Formula	System	Theory	Remark	Mean cation Bader charge in cation layer 1 (counted from the face with the higher vacuum level) [e]	Mean cation Bader charge in cation layer 2 (counted from the face with the higher vacuum level) [e]	Mean cation Bader charge in cation layer 3 (counted from the face with the higher vacuum level) [e]	Mean cation Bader charge in cation layer 4 (counted from the face with the higher vacuum level) [e]	Mean cation Bader charge in cation layer 5 (counted from the face with the higher vacuum level) [e]	Mean cation Bader charge in cation layer 6 (counted from the face with the higher vacuum level) [e]
I41/amd TiO₂ (anatase) as a freestanding (110) slab 12 cation layers thick	after adsorption of 3 H₂O per 25 Å² on each of the two surfaces	r2SCAN+rVV10	not checked against measurements; some molecules are loosely bound and turn easily; sensitive to the arrangement of H	2.35	2.34	2.36	2.36	2.36	2.36